First-principles data

RPBE + a wind-force scattering model run on tantalum disilicide (space group P6222), jump of one host Si atom into a neighboring Si vacancy, hop length 2.55 Å, hop vector (0.32, 0.16, 0.33) in units of the lattice vectors a, b, c (remark: the same calculation in r2SCAN missed its lab check; its sign is often wrong in transition metals) finished: electromigration wind-force coefficient K, Z*_wind × ρ, with j parallel to the jump vector (negative = force in the direction of electron flow) = -84 μΩ-cm
transition-state theory on rev-vdW-DF2//r2SCAN+rVV10 run on clean (0001) facet of Ru, reaction HfCp(NMe2)3 → Hf(C5H5)(NMe2)2* + NMe2* (HfCp(NMe2)3 = (cyclopentadienyl)tris(dimethylamido)hafnium) at a full inhibitor layer of methanethiol (bound by MeSH → CH3S* + ½ H2; 6.3 per nm²), 10 Pa gas pressure, 1.57 nm² cell (remark: not checked against measurements; from a constrained structure, not a true saddle; the final products' energy is unknown; with estimated vibrations) finished: log10(r_net / s⁻¹) per site at 150 °C, competing reactions neglected = -47.8, log10(r_net / s⁻¹) per site at 250 °C, competing reactions neglected = -40.0, log10(r_net / s⁻¹) per site at 350 °C, competing reactions neglected = -34.7
PBEsol ΔSCF on r2SCAN+rVV10 geometries run on low-cristobalite SiO2 (101) facet terminated by single silanols at 4.9/nm², surface O atom (bonded to H and Si, and to Al of the adsorbate; donating an H bond to O; 0.1 Å below the adsorbate-free surface's top heavy atom) beside intact adsorbed AlMe2Cl, adsorbate coverage of 0.61 per nm² (remark: its lab check passed, but had no case like this) finished: O 1s BE (vs. E_vac of the adsorbate-free surface, one-point calibration to experiment) = 539.50 eV, O 1s chemical shift referenced to the substrate's own O 1s line = 1.56 eV
LAK on r2SCAN geometries run on non-crystalline InGaZnO4 formed by cooling at 270 kelvin per picosecond, O atom (neighbours Zn at 1.91 Å (which has 3 O), Zn at 1.93 Å (4 O), Zn at 2.07 Å (4 O), In at 2.24 Å (5 O); 2.67 Å from the defect) at an O vacancy (charge +1; the missing O was bonded to 2 In, 1 Ga and 1 Zn; nearest metals Ga at 1.9 Å, Zn at 2.0 Å, In at 2.2 Å, In at 2.3 Å and In at 3.7 Å) (remark: not checked against measurements; a learned potential made the glass; it may ionize in a larger cell; this form is never the stable one in HSE06) finished: ¹⁷O Fermi contact term = -62.2 MHz, ¹⁷O hyperfine coupling Axx (smallest-magnitude principal value) = -57.4 MHz, oxygen-17 principal hyperfine parameter A of intermediate magnitude = -57.5 MHz, principal ¹⁷O hyperfine coupling constant of largest magnitude = -71.9 MHz
hybrid DFT (HSE06) run on monoclinic HfO2 (space group P21/c), Ru on Hf's site, net spin 0 μB at charge -2 and 1 μB at charge -3 (remark: a lower electronic state was found; one charge is never the lowest (negative U); the carrier changes its orbital on the way; one vibration describes it poorly; the host also self-traps holes; from an extrapolated curve; such barriers missed their lab check, and real ones can be far lower) finished: Marcus barrier for hole capture in charge state -3 = 0.90 eV
RPBE//rev-vdW-DF2 run on reaction Mo(N(CH3)2)4* → Mo(N(CH3)2)3* + N(CH3)2* on Mo(110) precovered with 1.7 N(CH3)2 per nm², surface cell area 1.75 nm² (remark: the top lies below the separated reactants or products) finished: energy of the activated complex relative to the reactant in the gas phase = 0.22 eV, transition-state destabilisation relative to the clean surface, both energies referenced to the gas (positive = less stable) = 0.74 eV
ωB97M-V//ωB97X-D3(BJ) run on H⁻ + CH2CCN channel in DEA to gaseous CH2=CHCN, parent molecule: acrylonitrile (remark: not checked against measurements) finished: thermochemical threshold at 0 K = 3.73 eV
hybrid DFT (HSE06) run on O_i in a-In-Ga-O (In:Ga = 1:2), EF at the CBM, referenced to ½O2 (remark: a learned potential made the glass; not checked against measurements, and a related check on crystals missed) finished: formation energy standard deviation among defect sites, charge 0 = 0.28 eV, formation energy standard deviation among defect sites, charge -2 = 0.33 eV
transition-state theory on HSE06-D3(BJ)//r2SCAN+rVV10 run on otherwise H-saturated Si(001)(2×1), reaction SiH2Cl2(g) → SiHCl2* + H* (dissociative adsorption) at neighbouring atoms of two dimers in one row (bare Si and bare Si), 2.36 nm² surface cell (remark: r2SCAN+rVV10 missed its lab check on barriers; a barrierless path may exist) finished: log10 r (r in s⁻¹ per free site), from the gas phase at 1 Torr and 600 °C = 4.3, log10 r (r in s⁻¹ per free site), from the gas phase at 1 Torr and 800 °C = 4.0, log10 r (r in s⁻¹ per free site), from the gas phase at 1 Torr and 1000 °C = 3.8, log10 k_ads→TS (k in s⁻¹) at 400 °C = 11.8, log10 k_ads→TS (k in s⁻¹) at 600 °C = 12.0, log10 k_ads→TS (k in s⁻¹) at 800 °C = 12.1
scalar-relativistic Hartree-Fock run on free pair of neutral argon and gallium atoms, head-on impact, CM-frame energies, lowest electronic state obtained (remark: not checked against measurements) finished: r_min(E = 1000 eV) = 0.514 Å, r_min(E = 3000 eV) = 0.341 Å
r2SCAN+rVV10 run on a single Cu adatom on Cu(100) (remark: this method missed its lab check on barriers) finished: Ed (hopping, easiest direction) = 0.624 eV, Ea (exchange mechanism, adatom with surface atom) = 0.918 eV
r2SCAN+rVV10 run on SnF4(001) slab, ligand transfer F* + Al(CH3)3 → CH3* + AlF(CH3)2, which hands CH3 to a top Sn atom (originally bonded to 6 F), 1.65 nm² surface cell finished: atomic charge of the reacting Sn atom at the transition state from Bader analysis = 2.83 e, atomic charge of the reacting F atom at the transition state from Bader analysis = -0.78 e, atomic charge of the reacting Al atom at the transition state from Bader analysis = 2.41 e, atomic charge of the reacting C atom at the transition state from Bader analysis = -0.71 e
TASK on r2SCAN geometries run on 3C-SiC (F-43m) with Bi on 3.7% of the C sites (1.8×10²¹ cm⁻³), periodic array of neutral dopants, at the undoped r2SCAN lattice, no spin-orbit coupling (remark: the same calculation in HSE06 missed its lab check) finished: optical effective mass m*_opt from rigidly filling the undoped host's conduction band with as many electrons = 0.356 m0, unscreened plasmon energy of the undoped host at matched electron density in the rigid-band approximation (RBA) = 2.63 eV
scalar-relativistic MP2 run on free pair of neutral chlorine and niobium atoms, pair energy minus the sum of the isolated-atom energies, lowest state found (remark: not checked against measurements) finished: interaction energy ΔE_int at 1.4 Å = 18.32 eV, interaction energy ΔE_int at 1.5 Å = 10.24 eV, interaction energy ΔE_int at 2 Å = -3.729 eV
PBE0-D3(BJ)//ωB97X-D3(BJ) run on gas-phase reaction C6H5NH2 + Si(CH3)(OSiH3)3 → CH4 + Si(OSiH3)3(NHC6H5), second reactant: a molecular model of a methyl; surface modeled: a low-k organosilicate (remark: not checked against measurements) finished: ΔrH(298 K) = -67.7 kJ mol⁻¹
HISS run on N dangling bond (backed by three Ga) with O in place of the N near the interface of Al2O3 on Al0.25Ga0.75N(0001), 1.2 Å inside Al0.25Ga0.75N from interface 2, Al2O3/Al0.25Ga0.75N on the (000-1) N face (remark: one site in one model; not checked against measurements) finished: passivation reaction energy (negative if exothermic) exchanging atoms with O2 molecules and N2 molecules (Fermi level at mid-gap of Al0.25Ga0.75N) = -4.17 eV
PBE0-D3(BJ) on r2SCAN+rVV10 geometries run on Si2N2O glass, reaction Si-O + HF → Si-F + H-O of one molecule with one Si-O bond, lowest of all such bonds tested (remark: the same calculation in r2SCAN+rVV10 missed its lab check on reaction energies; a learned potential made the glass) finished: ΔE_rxn (vs. free molecule + empty glass, negative = favourable) = -1.26 eV
transition-state theory on ωB97M-V//r2SCAN+rVV10 run on β-Si3N4(0001) with 6.0 OH/nm² and 6.0 NH/nm², reaction OH* + AcOH → OAc* + H2O (AcOH = acetic acid), 10 Pa gas pressure, 1.50 nm² cell (remark: r2SCAN+rVV10 missed its lab check on sticking probabilities; the slab has a lower form) finished: log10(r_net / s⁻¹) per site at 150 °C, competing reactions neglected = -14.3, log10(r_net / s⁻¹) per site at 250 °C, competing reactions neglected = -11.7, log10(r_net / s⁻¹) per site at 350 °C, competing reactions neglected = -10.0, log10(r_net / s⁻¹) per site at 450 °C, competing reactions neglected = -8.7
harmonic transition-state theory on RPBE//rev-vdW-DF2 run on SiH3OC(CF3)(CHC(CF3)(O))(a) → SiH2OC(CF3)(CHC(CF3)(O))(a) + H(a) on rhodium(211) (remark: a much lower path may exist; it probably has a faster way to split; no saddle was found on the path; further bonds break past the saddle) finished: lg(k_fwd/s⁻¹) at 200 °C = 6.9, lg(k_fwd/s⁻¹) at 300 °C = 8.4, lg(k_fwd/s⁻¹) at 400 °C = 9.4, log10 of the reverse rate coefficient in s⁻¹ per surface site at 300 °C, for unit coverages of the reacting species = 1.9, common logarithm of the reaction probability per molecule striking the surface from the gas at 300 °C = -7.0
DFT (r2SCAN) run on 4H-silicon carbide (space group P63mc), carbon-hydrogen pair (C_{i}–H_{i}), 4H polytype, charge +1, Cs symmetry, local vibrational mode: the 2nd highest of 6, mainly a stretch of C-C finished: harmonic frequency shift on replacing the defect's hydrogen with deuterium = -9.0 cm-1, harmonic frequency ratio r = ω(H)/ω(D) for deuterium substitution of the defect's hydrogen = 1.006, change in harmonic wavenumber when the defect's carbon-12 atom is replaced by carbon-13 = -21.5 cm-1, harmonic frequency shift on substituting ¹³C for ¹²C at a neighbouring site 1.34 Å from the defect C atom = -32.2 cm-1
PBEsol on HSE06 geometries run on gallium(III) nitride, sodium substituting for gallium (NaGa), charge -1, spin 1/2, about Cs symmetry, nucleus: Ga with 4 N at 1.87 to 1.98 Å, 3.96 Å from the atom with the most spin, mean of 2 alike (remark: the isotropic part lacks core polarization) finished: gallium-69 contact hyperfine constant = -13.3 MHz, ⁶⁹Ga anisotropic hyperfine parameter b (A∥ = a + 2b) = 0.15 MHz
ωB97X-D3(BJ) run on the reactant complex of the gas-phase protolysis MoCl4 + HCOOH → Mo(HCOO)Cl3 + HCl, triplet finished: entropy difference ΔS vs. free reactants (298 K, 1 bar) = -155.9 J/(mol K), Σq_Hirshfeld (atoms of reactant 1) = -0.14 e, net spin population on the first reactant fragment = 1.96
r2SCAN on r2SCAN+rVV10 geometries run on amorphous H12Si108 (a-Si:H, 10 at.% H), reaction Si-H + H2O → Si-OH + H2 of one molecule with one Si-H bond, average of 3 typical bonds (remark: barely checked against measurements; a learned potential made the glass; some cells of the glass have a lower form; probably about 0.2 eV too low, to judge by coupled cluster on molecules) finished: ETS (vs. free gas + empty glass) = 1.67 eV
HSE06 + Boltzmann transport with a constant mean free path run on As2LaRu2 (space group I4/mmm), relaxed using the r2SCAN functional (remark: the same calculation in r2SCAN missed its lab check; so anisotropic that a polycrystal's value can lie far from the mean) finished: weak-field ordinary Hall coefficient at 295 K with the magnetic field along the a axis = 2.03 ×10⁻¹⁰ m³/C, low-field ordinary Hall coefficient RH at 295 K for B ∥ c = -4.63 ×10⁻¹⁰ m³/C, 295 K ordinary Hall coeff. (low field, avg. over directions, − for electrons, + for holes) = -0.190 ×10⁻¹⁰ m³/C
PBEsol on r2SCAN+rVV10 geometries run on Si-substituted anatase TiO2 (1 Si on Ti sites per 8 formula units), fully relaxed, P-42m, axes of the ideal anatase cell, a ≤ b (remark: this method missed its lab check) finished: optical dielectric constant along the a axis = 6.41, electronic dielectric constant ε∞ along b = 6.41, ε∞ along c = 6.04
r2SCAN+rVV10 run on otherwise bare Ge(001)-2×1 surface with a full top layer of Si atoms, reaction SiHCl3(g) → SiHCl2* + Cl* (dissociative adsorption; the two halves go to facing atoms of two dimer rows) at whichever two nearby dimer atoms give the lowest path (bare Si and bare Si), 2.56 nm² surface cell (remark: not checked against measurements) finished: adsorption energy before reaction (negative if bound) = -0.48 eV, E(product) − E(separated reactants) = -1.86 eV, energy of the product at the best site found, relative to the separated reactants = -2.45 eV
RPBE//rev-vdW-DF2 run on reaction Ni(tmeda)* → Ni(CH3N(CH3)CH2CHN(CH3)CH3)* + H* on Ni(111), tmeda: tetramethylethylenediamine (remark: the barrier may be too low, as DFT didn't follow the whole path) finished: energy barrier for the surface reaction from the adsorbed initial state = 1.35 eV
a collision-limit estimate on PBE0-D3(BJ) run on the gas-phase reaction FeCpH(CO)2 → FeCpH(CO) + CO (remark: not checked against measurements) finished: upper-limit estimate of log10(k∞ / s⁻¹) at T = 200 °C = 0.6, upper-limit estimate of log10(k∞ / s⁻¹) at T = 300 °C = 3.9, upper-limit estimate of log10(k∞ / s⁻¹) at T = 400 °C = 6.2
optB88-vdW//rev-vdW-DF2 run on Al(CH3)3 on the CH3-modified RuAl(100) slab (aluminum termination, initial CH3 surface density 6.5 per nm²), surface cell area 1.07 nm² (remark: the same calculation in rev-vdW-DF2 missed its lab check on clean surfaces) finished: adsorption energy, with more negative values meaning stronger binding = -0.59 eV
r2SCAN + T-matrix and Boltzmann transport run on zinc-blende boron phosphide (space group F-43m), lanthanum substituting for boron (LaB), charge-neutral defect, La displaced from the lattice site after relaxation (remark: this method missed its lab check; rough, as an atom is too loosely held to be harmonic) finished: phononic thermal conductivity at 300 K with 1 × 10¹⁷ defects per cubic centimeter = 467 W m⁻¹ K⁻¹, lattice thermal conductivity κL (300 K, 1e18 defects/cm³) = 433 W m⁻¹ K⁻¹, lattice thermal conductivity (LTC) with 1 × 10^19 defects/cm^3 at T = 300 K = 292 W m⁻¹ K⁻¹, lattice contribution to the thermal conductivity at 300 K with 1 × 10²⁰ defects per cm³ = 91.7 W m⁻¹ K⁻¹
ωB97M-V//r2SCAN+rVV10 run on TiCl4/hydroxylated α-Al2O3(0001), bridging OH density 15.3 nm⁻², molecular adsorption, coverage 0.73 nm⁻² (remark: not checked against measurements) finished: Ead (negative values indicate attraction to the surface) = -1.33 eV
LAK + Boltzmann transport run on Al-terminated D513 Ni2Al3(10-10) with a flat, clean surface, (1×1) surface cell (remark: the same calculation in r2SCAN missed its lab check on pure metals) finished: drift-momentum loss fraction 1 − p on electron scattering (specular = 0) = 0.249, Δρ·d per surface, thick-film limit, averaged over current directions = 8.02 μΩ cm nm, one surface's contribution to (ρ − ρ0)d in a thick film with current along [1-210] = 2.86 μΩ cm nm, one surface's contribution to (ρ − ρ0)d in a thick film with current along [0001] = 13.19 μΩ cm nm, diffuse fraction (1 − p) for the unrelaxed atomic positions, 0 for mirror-like reflection = 0.189, surface-scattering contribution to the resistivity–thickness product per surface, thick-film limit, for fully diffuse scattering (p = 0) = 32.17 μΩ cm nm